Calculated properties

| compound | symmetry | functional | remark | result | experiment |
|---|---|---|---|---|---|
| orthorhombic ZnAlF5 | Immm, No. 71 | r2SCAN meta-GGA | - | pressure coefficient of the band gap dE_g/dP 30.6 meV/GPa; computed ∂Eg/∂(ln V) -3.49 eV; B 114 GPa | - |
| trigonal SrRuTaO6 | P312, No. 149 | r2SCAN meta-GGA | - | pressure coefficient of the band gap dE_g/dP -0.8 meV/GPa; computed ∂Eg/∂(ln V) 0.07 eV; computed derivative of the smallest direct gap with respect to ln V 0.05 eV; logarithmic volume derivative of the magnetic moment 0.05; B 93.6 GPa | - |
| monoclinic LaGaSe3 | C2/m, No. 12 | r2SCAN+rVV10 | - | pressure coefficient of the band gap dE_g/dP -30.7 meV/GPa; computed ∂Eg/∂(ln V) 1.62 eV; computed derivative of the smallest direct gap with respect to ln V 1.89 eV; B 52.7 GPa | - |
| C12H8O14Sr2 | P-1 | r2SCAN+rVV10 | - | pressure coefficient of the band gap dE_g/dP -42.7 meV/GPa; computed ∂Eg/∂(ln V) 1.20 eV; computed derivative of the smallest direct gap with respect to ln V 1.30 eV; B 28.1 GPa | - |
| orthorhombic LiLa4AuO8 | Cmmm, No. 65 | r2SCAN meta-GGA | - | pressure coefficient of the band gap dE_g/dP 7.5 meV/GPa; computed ∂Eg/∂(ln V) -0.93 eV; computed derivative of the smallest direct gap with respect to ln V -0.93 eV; B 123 GPa | - |
| monoclinic GeTaF7 | P2_1, No. 4 | r2SCAN+rVV10 | - | pressure coefficient of the band gap dE_g/dP -48.5 meV/GPa; computed ∂Eg/∂(ln V) 1.32 eV; computed derivative of the smallest direct gap with respect to ln V 1.19 eV; B 27.2 GPa | - |
| monoclinic HS2IO8 | P2_1/c, No. 14 | r2SCAN+rVV10 | - | pressure coefficient of the band gap dE_g/dP -14.0 meV/GPa; computed ∂Eg/∂(ln V) 0.26 eV; computed derivative of the smallest direct gap with respect to ln V 0.51 eV; B 18.8 GPa | - |
| monoclinic Sc2Se2S | C2/m, No. 12 | r2SCAN meta-GGA | - | pressure coefficient of the band gap dE_g/dP -65.3 meV/GPa; computed ∂Eg/∂(ln V) 3.58 eV; computed derivative of the smallest direct gap with respect to ln V 1.90 eV; B 54.9 GPa | - |
| rhombohedral Ba4HfRu3O12 | R-3m, No. 166 | r2SCAN meta-GGA | - | pressure coefficient of the band gap dE_g/dP -11.6 meV/GPa; computed ∂Eg/∂(ln V) 1.53 eV; computed derivative of the smallest direct gap with respect to ln V 1.42 eV; logarithmic volume derivative of the magnetic moment 0.63; B 132 GPa | - |
| Rb3Sc(OH)6 | R-3c | r2SCAN meta-GGA | - | pressure coefficient of the band gap dE_g/dP 142 meV/GPa; computed ∂Eg/∂(ln V) -3.66 eV; computed derivative of the smallest direct gap with respect to ln V -3.66 eV; B 25.8 GPa | - |
| monoclinic MnFe7(PO4)8 | Pm, No. 6 | r2SCAN+U | - | pressure coefficient of the band gap dE_g/dP -7.1 meV/GPa; computed ∂Eg/∂(ln V) 0.43 eV; logarithmic volume derivative of the magnetic moment 0.05; B 59.8 GPa | - |
| monoclinic BaB2S4 | Cc, No. 9 | r2SCAN meta-GGA | - | pressure coefficient of the band gap dE_g/dP -40.1 meV/GPa; computed ∂Eg/∂(ln V) 1.10 eV; computed derivative of the smallest direct gap with respect to ln V 2.22 eV; B 27.5 GPa | - |
| monoclinic AgPt2Se4 | P2/m, No. 10 | r2SCAN meta-GGA | - | pressure coefficient of the band gap dE_g/dP 13.1 meV/GPa; computed ∂Eg/∂(ln V) -1.00 eV; computed derivative of the smallest direct gap with respect to ln V -2.00 eV; B 75.9 GPa | - |
| rhombohedral CaSn(H2PO2)6 | R-3, No. 148 | r2SCAN+rVV10 | - | pressure coefficient of the band gap dE_g/dP -42.8 meV/GPa; computed ∂Eg/∂(ln V) 0.70 eV; computed derivative of the smallest direct gap with respect to ln V 0.34 eV; B 16.2 GPa | - |
| orthorhombic C12H12ErNaO12 | C222_1, No. 20 | r2SCAN+rVV10 | 4f levels left out | pressure coefficient of the band gap dE_g/dP -103 meV/GPa; computed ∂Eg/∂(ln V) 3.93 eV; computed derivative of the smallest direct gap with respect to ln V 3.93 eV; B 38.3 GPa | - |
| Zn3Fe2O7 | Cmc21 | r2SCAN+U | - | pressure coefficient of the band gap dE_g/dP -0.8 meV/GPa; computed ∂Eg/∂(ln V) 0.14 eV; computed derivative of the smallest direct gap with respect to ln V 0.02 eV; logarithmic volume derivative of the magnetic moment 0.33; B 171 GPa | - |
| monoclinic CuMg2Ta2O8 | C2/c, No. 15 | r2SCAN meta-GGA | - | pressure coefficient of the band gap dE_g/dP -17.1 meV/GPa; computed ∂Eg/∂(ln V) 2.35 eV; computed derivative of the smallest direct gap with respect to ln V 2.41 eV; logarithmic volume derivative of the magnetic moment -0.06; B 138 GPa | - |
| monoclinic Sr3CoRuO6 | C2/c, No. 15 | r2SCAN+U | - | pressure coefficient of the band gap dE_g/dP -14.4 meV/GPa; computed ∂Eg/∂(ln V) 1.63 eV; computed derivative of the smallest direct gap with respect to ln V 1.81 eV; logarithmic volume derivative of the magnetic moment 0.03; B 113 GPa | - |
| CaTeF6 | Fm-3m | r2SCAN meta-GGA | - | pressure coefficient of the band gap dE_g/dP 2.0 meV/GPa; computed ∂Eg/∂(ln V) -0.11 eV; computed derivative of the smallest direct gap with respect to ln V -0.11 eV; B 56.7 GPa | - |
| Zn4Si2O7(OH)2·H2O | Imm2 | r2SCAN meta-GGA | - | pressure coefficient of the band gap dE_g/dP 24.7 meV/GPa; computed ∂Eg/∂(ln V) -2.08 eV; computed derivative of the smallest direct gap with respect to ln V -2.01 eV; B 84.4 GPa | bulk modulus = 74 GPa (hemimorphite, adiabatic, Hill average from single-crystal moduli) |
| Ca4Bi2O | P21/m | r2SCAN+rVV10 | - | pressure coefficient of the band gap dE_g/dP 34.5 meV/GPa; computed ∂Eg/∂(ln V) -1.10 eV; computed derivative of the smallest direct gap with respect to ln V -1.10 eV; B 31.8 GPa | - |
| tetragonal RbLa9Ir4O24 | I4/m, No. 87 | r2SCAN meta-GGA | - | pressure coefficient of the band gap dE_g/dP -1.3 meV/GPa; computed ∂Eg/∂(ln V) 0.16 eV; computed derivative of the smallest direct gap with respect to ln V 0.04 eV; logarithmic volume derivative of the magnetic moment 0.13; B 124 GPa | - |
| ZnSn2O5 | Cmcm | r2SCAN meta-GGA | - | pressure coefficient of the band gap dE_g/dP 31.6 meV/GPa; computed ∂Eg/∂(ln V) -5.06 eV; computed derivative of the smallest direct gap with respect to ln V -5.35 eV; B 160 GPa | - |
| orthorhombic K2NiMo2O8 | Cmce, No. 64 | r2SCAN+U | - | pressure coefficient of the band gap dE_g/dP -47.9 meV/GPa; computed ∂Eg/∂(ln V) 2.00 eV; computed derivative of the smallest direct gap with respect to ln V 2.00 eV; logarithmic volume derivative of the magnetic moment 0.00; B 41.7 GPa | - |